Simulation summary

| Crystal | System | Functional | Remark | Result |
|---|---|---|---|---|
| step NH3* + Br* → NH2* + HBr* on Mo(110) with a preadsorbed Br coverage of 6.2 nm⁻² | 1.12 nm² cell | harmonic transition-state theory on r²SCAN+rVV10//rev-vdW-DF2 | the same calculation in rev-vdW-DF2 missed its lab check on clean surfaces' barriers; the barrier may be too high, as the path starts above the reactants' lowest state | lg(kf/s⁻¹) at 200 °C, site-normalised, unit coverages -10.0; lg(kf/s⁻¹) at 300 °C, site-normalised, unit coverages -5.9; lg(kf/s⁻¹) at 400 °C, site-normalised, unit coverages -3.1; log₁₀(k_−1/s⁻¹), reverse step, per site with θ = 1 for each reacting adsorbate, T = 300 °C 8.3 |
| bond-breaking step that turns adsorbed AlHCl into adsorbed AlCl plus hydrogen adatom on Al/Rh-terminated RhAl(110) | - | harmonic transition-state theory on r²SCAN+rVV10//rev-vdW-DF2 | the same calculation in rev-vdW-DF2 missed its lab check on barriers; a bond is so stretched that an adsorbate may be little more than its pieces | log10 of the rate constant of the forward reaction in s⁻¹ at 200 °C 13.0; log10 of the rate constant of the forward reaction in s⁻¹ at 300 °C 13.0; log10 of the rate constant of the forward reaction in s⁻¹ at 400 °C 13.0 |
| reaction Al(CH3)3* → Al(CH3)2* + CH3* on Al-terminated θ-CuAl2(001) precovered with 2.2 dmap per nm² | 1.83 nm² cell, dmap: 1-dimethylamino-2-propoxide | harmonic transition-state theory on r²SCAN+rVV10//rev-vdW-DF2 | the same calculation in rev-vdW-DF2 missed its lab check on clean surfaces' barriers; the surface itself rearranges; the layer rearranges into a higher form than its reference, and a lower one may exist; getting through the layer probably has a higher barrier; may be too fast, as any rise to the separated fragments isn't counted | log10 of the rate constant of the forward reaction in s⁻¹ at 200 °C 3.0; log10 of the rate constant of the forward reaction in s⁻¹ at 300 °C 4.6; log10 of the rate constant of the forward reaction in s⁻¹ at 400 °C 5.8; base-10 logarithm of the reaction probability per incident gas molecule at 300 °C, if not blocked by the layer -2.9 |
| CH3C(C)(CH2)NH2* → CH3C(CH2)NH2* + C* on the Mo/N-terminated β-Mo2N(001) surface | - | harmonic transition-state theory on r²SCAN+rVV10//rev-vdW-DF2 | the same calculation in rev-vdW-DF2 missed its lab check on barriers | log10 of the rate constant of the forward reaction in s⁻¹ at 200 °C 5.1; log10 of the rate constant of the forward reaction in s⁻¹ at 300 °C 6.6; log10 of the rate constant of the forward reaction in s⁻¹ at 400 °C 7.6; log₁₀(k_−1/s⁻¹), reverse step, per site with θ = 1 for each reacting adsorbate, T = 300 °C 0.8 |
| the reaction Al(Me-amd)I2* → AlI2* + Me-amd* on Al/Ni-terminated NiAl(110) | Me-amd: N,N'-dimethylacetamidinate | harmonic transition-state theory on RPBE//rev-vdW-DF2 | the reactant is unbound in this method, so this means little | log10 of the rate constant of the forward reaction in s⁻¹ at 200 °C 8.0; log10 of the rate constant of the forward reaction in s⁻¹ at 300 °C 8.8; log10 of the rate constant of the forward reaction in s⁻¹ at 400 °C 9.4 |
| AlHF_ads → AlF_ads + H_ads on aluminum-terminated Al3Ta(110) | - | harmonic transition-state theory on RPBE//rev-vdW-DF2 | the saddle has no imaginary mode on a rigid slab | log10 of the rate constant of the forward reaction in s⁻¹ at 200 °C 8.5; log10 of the rate constant of the forward reaction in s⁻¹ at 300 °C 9.3; log10 of the rate constant of the forward reaction in s⁻¹ at 400 °C 9.9; log₁₀(k_−1/s⁻¹), reverse step, per site with θ = 1 for each reacting adsorbate, T = 300 °C 12.8 |
| bond-breaking step that turns adsorbed SiHCH3 into adsorbed SiCH3 plus hydrogen adatom on Co/Si-terminated CoSi(100) | - | harmonic transition-state theory on optB88-vdW//rev-vdW-DF2 | the same calculation in rev-vdW-DF2 missed its lab check on barriers | log10 of the rate constant of the forward reaction in s⁻¹ at 200 °C 10.4; log10 of the rate constant of the forward reaction in s⁻¹ at 300 °C 11.0; log10 of the rate constant of the forward reaction in s⁻¹ at 400 °C 11.4 |
| reaction SiC* → C* + Si* on Si-terminated tetragonal MoSi2(112) | - | harmonic transition-state theory on r²SCAN+rVV10//rev-vdW-DF2 | the same calculation in rev-vdW-DF2 missed its lab check on barriers; the surface itself rearranges | log10 of the rate constant of the forward reaction in s⁻¹ at 200 °C -0.2; log10 of the rate constant of the forward reaction in s⁻¹ at 300 °C 2.1; log10 of the rate constant of the forward reaction in s⁻¹ at 400 °C 3.7; log₁₀(k_−1/s⁻¹), reverse step, per site with θ = 1 for each reacting adsorbate, T = 300 °C 9.0 |
| CH2NH2_ads → CH2NH_ads + H_ads on aluminum-terminated RuAl(100) | - | harmonic transition-state theory on r²SCAN+rVV10//rev-vdW-DF2 | the same calculation in rev-vdW-DF2 missed its lab check on barriers | log10 of the rate constant of the forward reaction in s⁻¹ at 200 °C 3.2; log10 of the rate constant of the forward reaction in s⁻¹ at 300 °C 4.9; log10 of the rate constant of the forward reaction in s⁻¹ at 400 °C 6.1; log₁₀(k_−1/s⁻¹), reverse step, per site with θ = 1 for each reacting adsorbate, T = 300 °C 8.6 |
| the reaction CHNH2* → CHNH* + H* on Ru(0001) | - | harmonic transition-state theory on RPBE//rev-vdW-DF2 | - | log10 of the rate constant of the forward reaction in s⁻¹ at 200 °C 3.2; log10 of the rate constant of the forward reaction in s⁻¹ at 300 °C 5.0; log10 of the rate constant of the forward reaction in s⁻¹ at 400 °C 6.2; log₁₀(k_−1/s⁻¹), reverse step, per site with θ = 1 for each reacting adsorbate, T = 300 °C 0.4 |
| WO2(ads) → WO(ads) + O(ads) on Si-terminated tetragonal WSi2(112) | - | harmonic transition-state theory on r²SCAN+rVV10//rev-vdW-DF2 | the same calculation in rev-vdW-DF2 missed its lab check on barriers; the surface itself rearranges | log10 of the rate constant of the forward reaction in s⁻¹ at 200 °C -3.3; log10 of the rate constant of the forward reaction in s⁻¹ at 300 °C -0.4; log10 of the rate constant of the forward reaction in s⁻¹ at 400 °C 1.7; log₁₀(k_−1/s⁻¹), reverse step, per site with θ = 1 for each reacting adsorbate, T = 300 °C 1.3 |
| dissociation of adsorbed SiH3 into adsorbed SiH2 and H on Cu(111) | - | harmonic transition-state theory on rev-vdW-DF2 | this method missed its lab check on barriers | log10 of the rate constant of the forward reaction in s⁻¹ at 200 °C 9.1; log10 of the rate constant of the forward reaction in s⁻¹ at 300 °C 9.7; log10 of the rate constant of the forward reaction in s⁻¹ at 400 °C 10.1; log₁₀(k_−1/s⁻¹), reverse step, per site with θ = 1 for each reacting adsorbate, T = 300 °C 10.9 |